Calculated properties

The etch step (*O)2Si(OH)2 + HF(g) + NH3(g) → (*O)2SiF(OH) + H2O(g) + NH3(g) (HF replacing OH, with NH3 as the proton's relay) on α-quartz SiO2(0001) with 9.7 geminal silanols per nm² (1.44 nm² cell) was studied in ωB97M-V//r²SCAN+rVV10 (remark: r2SCAN+rVV10 missed its lab check on barriers; a barrierless path may exist; a higher saddle may lie on the way; the saddle covers only a later part of the step; the saddle may be that of another motion), where its activation barrier relative to the adsorbed state equals 0.72 eV, its TS energy relative to separated reactants equals -0.43 eV and its overall barrier including desorption (largest rise from any state to a later one) equals 1.06 eV.